Compound	Case	Theory	Remark	Result
amorphous In-Zn oxide (In:Zn = 1:1)	Zn atom (bonded to 4 O; 3.87 Å from the defect) at an O vacancy holding one H (charge -1; as H on metal; the missing O was bonded to 4 In; nearest metals In at 1.9 Å, In at 2.1 Å, In at 2.3 Å, In at 2.6 Å and Zn at 3.1 Å)	DFT (r2SCAN)	not checked against measurements; a learned potential made the glass; it may ionize in a larger cell; metals trap two of the electrons, and in HSE06 such forms are almost never as stable as charge +1; without the cell's charged background, about 0.2 eV higher per unit of positive charge; with the core hole its sign may differ	initial-state Zn 1s core-level shift (CLS) from the mean Zn binding energy in the defect-free film -0.21 eV; initial-state Zn 1s core-level binding energy shift relative to the same atom in the defect-free structure -0.07 eV
a-In–Ga–Zn–O with cation ratio In:Ga:Zn = 1:3:2	Zn atom (neighbours O at 1.91, 1.98 and 2.05 Å; H at 1.65 Å; nearest metal Ga at 3.03 Å; 1.65 Å from the defect) at interstitial H (charge -1; as H on metal; nearest metals Zn at 1.7 Å, Zn at 1.7 Å, Zn at 2.4 Å, Zn at 3.1 Å and In at 3.1 Å)	DFT (r2SCAN)	not checked against measurements; a learned potential made the glass; usually not the lowest form at this charge; without the cell's charged background, about 0.2 eV higher per unit of positive charge; with the core hole its sign may differ	initial-state Zn 1s core-level shift (CLS) from the mean Zn binding energy in the defect-free film 0.14 eV; initial-state Zn 1s core-level binding energy shift relative to the same atom in the defect-free structure 0.24 eV
a-In–Ga–Zn–O with cation ratio In:Ga:Zn = 1:3:6	Zn atom (bonded to 4 O; 3.58 Å from the defect) at interstitial H (charge -1; as a hydroxyl; nearest metals Ga at 2.4 Å, Zn at 2.5 Å, Zn at 2.6 Å, Zn at 2.7 Å and Ga at 2.9 Å)	DFT (r2SCAN)	not checked against measurements; a learned potential made the glass; metals trap two of the electrons, and in HSE06 such forms are almost never as stable as charge +1; includes a lasting rearrangement of the glass; without the cell's charged background, about 0.2 eV higher per unit of positive charge; with the core hole its sign may differ	initial-state Zn 1s core-level shift (CLS) from the mean Zn binding energy in the defect-free film 0.08 eV; initial-state Zn 1s core-level binding energy shift relative to the same atom in the defect-free structure -0.31 eV
InGaZnO4 in the amorphous phase	Zn atom (bonded to 4 O; to 5 O without the defect; 3.88 Å from the defect) at an O vacancy (charge +2; the missing O was bonded to 1 In, 1 Ga and 1 Zn; nearest metals In at 2.2 Å, Ga at 2.4 Å, Zn at 2.7 Å, Zn at 2.8 Å and In at 3.2 Å)	DFT (r2SCAN)	not checked against measurements; a learned potential made the glass; without the cell's charged background, about 0.2 eV higher per unit of positive charge; with the core hole its sign may differ	initial-state Zn 1s core-level shift (CLS) from the mean Zn binding energy in the defect-free film 0.05 eV; initial-state Zn 1s core-level binding energy shift relative to the same atom in the defect-free structure 0.16 eV
amorphous In-Ga-Zn oxide (In:Ga:Zn = 2:1:3)	Zn atom (bonded to 4 O; to 5 O without the defect; 3.01 Å from the defect) at interstitial H (charge -1; as a hydroxyl; nearest metals Zn at 2.5 Å, Zn at 2.6 Å, In at 2.7 Å, In at 2.9 Å and Zn at 2.9 Å)	DFT (r2SCAN)	not checked against measurements; a learned potential made the glass; it may ionize in a larger cell; metals trap two of the electrons, and in HSE06 such forms are almost never as stable as charge +1; without the cell's charged background, about 0.2 eV higher per unit of positive charge; with the core hole its sign may differ	initial-state Zn 1s core-level shift (CLS) from the mean Zn binding energy in the defect-free film -0.45 eV; initial-state Zn 1s core-level binding energy shift relative to the same atom in the defect-free structure -0.03 eV
amorphous In-Zn oxide (In:Zn = 1:3)	Zn atom (bonded to 4 O; 2.54 Å from the defect) at interstitial H (charge +1; as a hydroxyl; nearest metals Zn at 2.4 Å, Zn at 2.4 Å, Zn at 2.5 Å, Zn at 2.9 Å and Zn at 2.9 Å)	DFT (r2SCAN)	not checked against measurements; a learned potential made the glass; without the cell's charged background, about 0.2 eV higher per unit of positive charge; with the core hole its sign may differ	initial-state Zn 1s core-level shift (CLS) from the mean Zn binding energy in the defect-free film 0.15 eV; initial-state Zn 1s core-level binding energy shift relative to the same atom in the defect-free structure 0.41 eV
a-In–Ga–Zn–O with cation ratio In:Ga:Zn = 1:1:2	Zn atom (neighbours O at 1.92, 1.93 and 2.04 Å; H at 1.70 Å; nearest metal Zn at 2.94 Å; 1.7 Å from the defect) at an O vacancy holding two H (charge 0; as two H on metals; the missing O was bonded to 2 In and 2 Zn; nearest metals Zn at 2.1 Å, Zn at 2.2 Å, In at 2.2 Å, In at 2.5 Å and Zn at 3.5 Å)	DFT (r2SCAN)	not checked against measurements; a learned potential made the glass; with the core hole its sign may differ	initial-state Zn 1s core-level shift (CLS) from the mean Zn binding energy in the defect-free film 0.22 eV; initial-state Zn 1s core-level binding energy shift relative to the same atom in the defect-free structure 0.21 eV
amorphous In-Ga-Zn oxide (In:Ga:Zn = 4:2:3)	Zn atom (bonded to 4 O; to 5 O without the defect; 3.98 Å from the defect) at an O vacancy (charge +2; the missing O was bonded to 1 In, 1 Ga and 1 Zn; nearest metals Zn at 2.0 Å, Ga at 2.5 Å, In at 2.5 Å, Zn at 3.2 Å and Ga at 3.6 Å)	DFT (r2SCAN)	not checked against measurements; a learned potential made the glass; without the cell's charged background, about 0.2 eV higher per unit of positive charge; with the core hole its sign may differ	initial-state Zn 1s core-level shift (CLS) from the mean Zn binding energy in the defect-free film 0.22 eV; initial-state Zn 1s core-level binding energy shift relative to the same atom in the defect-free structure 0.49 eV
a-In–Ga–Zn–O with cation ratio In:Ga:Zn = 1:1:4	Zn atom (neighbours O at 1.91, 1.94 and 1.97 Å; H at 1.67 Å; nearest metal Zn at 2.82 Å; 1.67 Å from the defect) at an O vacancy holding two H (charge +2; as one H on metal and a hydroxyl; the missing O was bonded to 1 In and 3 Zn; nearest metals Zn at 1.9 Å, Zn at 2.0 Å, Zn at 2.4 Å, In at 2.6 Å and Ga at 3.1 Å)	DFT (r2SCAN)	not checked against measurements; a learned potential made the glass; without the cell's charged background, about 0.2 eV higher per unit of positive charge; with the core hole its sign may differ	initial-state Zn 1s core-level shift (CLS) from the mean Zn binding energy in the defect-free film 0.56 eV; initial-state Zn 1s core-level binding energy shift relative to the same atom in the defect-free structure 0.72 eV
amorphous oxide of In and Zn in the atomic ratio 2:1	Zn atom (bonded to 4 O and 1 H; to 5 O without the defect; 1.74 Å from the defect) at interstitial H (charge -1; as H on metal; nearest metals Zn at 1.6 Å, Zn at 1.7 Å, In at 3.0 Å, Zn at 3.3 Å and In at 3.4 Å)	DFT (r2SCAN)	not checked against measurements; a learned potential made the glass; usually not the lowest form at this charge; without the cell's charged background, about 0.2 eV higher per unit of positive charge; with the core hole its sign may differ	initial-state Zn 1s core-level shift (CLS) from the mean Zn binding energy in the defect-free film -0.11 eV; initial-state Zn 1s core-level binding energy shift relative to the same atom in the defect-free structure 0.36 eV
a-In–Ga–Zn–O with cation ratio In:Ga:Zn = 5:1:6	Zn atom (bonded to 4 O; 3.55 Å from the defect) at interstitial H (charge -1; as a hydroxyl; nearest metals Zn at 2.4 Å, Zn at 2.5 Å, In at 2.6 Å, In at 2.6 Å and In at 3.1 Å)	DFT (r2SCAN)	not checked against measurements; a learned potential made the glass; it may ionize in a larger cell; metals trap two of the electrons, and in HSE06 such forms are almost never as stable as charge +1; includes a lasting rearrangement of the glass; without the cell's charged background, about 0.2 eV higher per unit of positive charge; with the core hole its sign may differ	initial-state Zn 1s core-level shift (CLS) from the mean Zn binding energy in the defect-free film -0.17 eV; initial-state Zn 1s core-level binding energy shift relative to the same atom in the defect-free structure -0.05 eV
amorphous oxide of Ga and Zn in the atomic ratio 1:2	Zn atom (neighbours O at 1.91, 1.91 and 2.02 Å; H at 1.71 Å; nearest metal Zn at 2.83 Å; 1.71 Å from the defect) at interstitial H (charge -1; as H on metal; nearest metals Zn at 1.7 Å, Zn at 1.7 Å, Zn at 2.8 Å, Ga at 2.8 Å and Zn at 3.1 Å)	DFT (r2SCAN)	not checked against measurements; a learned potential made the glass; usually not the lowest form at this charge; without the cell's charged background, about 0.2 eV higher per unit of positive charge; with the core hole its sign may differ	initial-state Zn 1s core-level shift (CLS) from the mean Zn binding energy in the defect-free film 0.13 eV; initial-state Zn 1s core-level binding energy shift relative to the same atom in the defect-free structure 0.13 eV
amorphous oxide of In and Zn in the atomic ratio 1:2	Zn atom (bonded to 4 O; 3.64 Å from the defect) at interstitial H (charge +1; as a hydroxyl; nearest metals Zn at 2.4 Å, Zn at 2.6 Å, Zn at 2.6 Å, Zn at 2.6 Å and Zn at 2.7 Å)	DFT (r2SCAN)	not checked against measurements; a learned potential made the glass; the structure isn't a minimum in HSE06; without the cell's charged background, about 0.2 eV higher per unit of positive charge; with the core hole its sign may differ	initial-state Zn 1s core-level shift (CLS) from the mean Zn binding energy in the defect-free film -0.29 eV; initial-state Zn 1s core-level binding energy shift relative to the same atom in the defect-free structure -0.12 eV
amorphous In-Ga-Zn oxide (In:Ga:Zn = 3:1:1)	Zn atom (bonded to 4 O; 3.24 Å from the defect) at an O vacancy holding one H (charge +1; as H on metal; the missing O was bonded to 1 In and 3 Zn; nearest metals In at 2.0 Å, Zn at 2.1 Å, Zn at 2.2 Å, Zn at 2.7 Å and Zn at 3.2 Å)	DFT (r2SCAN)	not checked against measurements; a learned potential made the glass; without the cell's charged background, about 0.2 eV higher per unit of positive charge; with the core hole its sign may differ	initial-state Zn 1s core-level shift (CLS) from the mean Zn binding energy in the defect-free film 0.10 eV; initial-state Zn 1s core-level binding energy shift relative to the same atom in the defect-free structure 0.13 eV
amorphous oxide of Ga and Zn in the atomic ratio 1:5	Zn atom (with a share of the trapped electrons; neighbours O at 1.99, 2.00 and 2.12 Å; nearest metal Zn at 2.46 Å; 1.77 Å from the defect) at an O vacancy holding one H (charge -1; as H on metal; the missing O was bonded to 4 Zn; nearest metals Zn at 1.4 Å, Zn at 1.6 Å, Zn at 1.8 Å, Zn at 2.2 Å and Zn at 3.6 Å)	DFT (r2SCAN)	not checked against measurements; a learned potential made the glass; metals trap two of the electrons, and in HSE06 such forms are almost never as stable as charge +1; without the cell's charged background, about 0.2 eV higher per unit of positive charge; with the core hole its sign may differ	initial-state Zn 1s core-level shift (CLS) from the mean Zn binding energy in the defect-free film 0.86 eV; initial-state Zn 1s core-level binding energy shift relative to the same atom in the defect-free structure 0.60 eV
a-In–Ga–Zn–O with cation ratio In:Ga:Zn = 2:1:1	Zn atom (bonded to 4 O; 3.72 Å from the defect) at an O vacancy (charge 0; the missing O was bonded to 3 In and 1 Zn; nearest metals Zn at 1.7 Å, In at 1.8 Å, In at 2.2 Å, In at 2.6 Å and Zn at 3.5 Å)	DFT (r2SCAN)	not checked against measurements; a learned potential made the glass; with the core hole its sign may differ	initial-state Zn 1s core-level shift (CLS) from the mean Zn binding energy in the defect-free film -0.36 eV; initial-state Zn 1s core-level binding energy shift relative to the same atom in the defect-free structure 0.10 eV
a-In–Ga–Zn–O with cation ratio In:Ga:Zn = 3:1:2	Zn atom (bonded to 5 O; to 4 O without the defect; 3.11 Å from the defect) at interstitial H (charge -1; as a hydroxyl; nearest metals Ga at 2.4 Å, In at 2.6 Å, Zn at 2.7 Å, In at 2.7 Å and In at 2.9 Å)	DFT (r2SCAN)	not checked against measurements; a learned potential made the glass; metals trap two of the electrons, and in HSE06 such forms are almost never as stable as charge +1; includes a lasting rearrangement of the glass; without the cell's charged background, about 0.2 eV higher per unit of positive charge; with the core hole its sign may differ	initial-state Zn 1s core-level shift (CLS) from the mean Zn binding energy in the defect-free film -0.02 eV; initial-state Zn 1s core-level binding energy shift relative to the same atom in the defect-free structure 0.14 eV
a-In–Ga–Zn–O with cation ratio In:Ga:Zn = 2:3:1	Zn atom (bonded to 5 O; 2.77 Å from the defect) at interstitial H (charge +1; as a hydroxyl; nearest metals Ga at 2.4 Å, Zn at 2.8 Å, In at 2.8 Å, In at 3.4 Å and In at 3.5 Å)	DFT (r2SCAN)	not checked against measurements; a learned potential made the glass; without the cell's charged background, about 0.2 eV higher per unit of positive charge; with the core hole its sign may differ	initial-state Zn 1s core-level shift (CLS) from the mean Zn binding energy in the defect-free film 0.74 eV; initial-state Zn 1s core-level binding energy shift relative to the same atom in the defect-free structure 0.57 eV
amorphous Ga-Zn oxide (Ga:Zn = 5:1)	Zn atom (bonded to 5 O; 3.99 Å from the defect) at an O vacancy (charge +2; the missing O was bonded to 4 Ga; nearest metals Ga at 1.9 Å, Ga at 2.1 Å, Ga at 2.2 Å, Ga at 2.4 Å and Ga at 3.6 Å)	DFT (r2SCAN)	not checked against measurements; a learned potential made the glass; without the cell's charged background, about 0.2 eV higher per unit of positive charge; with the core hole its sign may differ	initial-state Zn 1s core-level shift (CLS) from the mean Zn binding energy in the defect-free film 0.32 eV; initial-state Zn 1s core-level binding energy shift relative to the same atom in the defect-free structure 0.36 eV
amorphous In-Ga-Zn oxide (In:Ga:Zn = 10:1:1)	Zn atom (bonded to 4 O; 2.52 Å from the defect) at interstitial H (charge -1; as a hydroxyl; nearest metals Zn at 2.5 Å, In at 2.6 Å, In at 2.7 Å, In at 3.4 Å and In at 3.6 Å)	DFT (r2SCAN)	not checked against measurements; a learned potential made the glass; it may ionize in a larger cell; metals trap two of the electrons, and in HSE06 such forms are almost never as stable as charge +1; includes a lasting rearrangement of the glass; without the cell's charged background, about 0.2 eV higher per unit of positive charge; with the core hole its sign may differ	initial-state Zn 1s core-level shift (CLS) from the mean Zn binding energy in the defect-free film 0.16 eV; initial-state Zn 1s core-level binding energy shift relative to the same atom in the defect-free structure 0.07 eV
amorphous oxide of In and Zn in the atomic ratio 1:5	Zn atom (bonded to 4 O; 3.19 Å from the defect) at interstitial H (charge -1; as H on metal; nearest metals Zn at 1.6 Å, Zn at 1.7 Å, Zn at 2.7 Å, Zn at 2.7 Å and Zn at 2.8 Å)	DFT (r2SCAN)	not checked against measurements; a learned potential made the glass; usually not the lowest form at this charge; without the cell's charged background, about 0.2 eV higher per unit of positive charge; with the core hole its sign may differ	initial-state Zn 1s core-level shift (CLS) from the mean Zn binding energy in the defect-free film 0.27 eV; initial-state Zn 1s core-level binding energy shift relative to the same atom in the defect-free structure -0.15 eV
amorphous oxide of In and Zn in the atomic ratio 5:1	Zn atom (neighbours O at 1.93, 1.94, 2.02 and 2.04 Å; nearest metal In at 3.08 Å), melt-quench model no. 1, without defects	DFT (r2SCAN)	not checked against measurements; a learned potential made the glass	initial-state Zn 1s core-level shift (CLS) from the mean Zn binding energy in the defect-free film 0.18 eV
amorphous oxide of Ga and Zn in the atomic ratio 1:1	Zn atom (neighbours O at 1.97, 2.01 and 2.11 Å; H at 1.66 Å; nearest metal Zn at 2.64 Å; 1.66 Å from the defect) at interstitial H (charge -1; as H on metal; nearest metals Zn at 1.7 Å, Zn at 1.9 Å, Zn at 2.3 Å, Zn at 2.8 Å and Zn at 3.0 Å)	DFT (r2SCAN)	not checked against measurements; a learned potential made the glass; usually not the lowest form at this charge; includes a lasting rearrangement of the glass; without the cell's charged background, about 0.2 eV higher per unit of positive charge; with the core hole its sign may differ	initial-state Zn 1s core-level shift (CLS) from the mean Zn binding energy in the defect-free film 0.74 eV; initial-state Zn 1s core-level binding energy shift relative to the same atom in the defect-free structure 0.40 eV
a-In–Ga–Zn–O with cation ratio In:Ga:Zn = 2:1:2	Zn atom (with a share of the trapped electrons; neighbours O at 1.94, 1.98 and 2.21 Å; nearest metal In at 2.71 Å; 4.77 Å from the defect) at interstitial H (charge -1; as a hydroxyl; nearest metals In at 2.6 Å, Zn at 2.7 Å, In at 2.7 Å, In at 2.7 Å and In at 2.8 Å)	DFT (r2SCAN)	not checked against measurements; a learned potential made the glass; it may ionize in a larger cell; metals trap two of the electrons, and in HSE06 such forms are almost never as stable as charge +1; includes a lasting rearrangement of the glass; without the cell's charged background, about 0.2 eV higher per unit of positive charge; with the core hole its sign may differ	initial-state Zn 1s core-level shift (CLS) from the mean Zn binding energy in the defect-free film 0.36 eV; initial-state Zn 1s core-level binding energy shift relative to the same atom in the defect-free structure 0.53 eV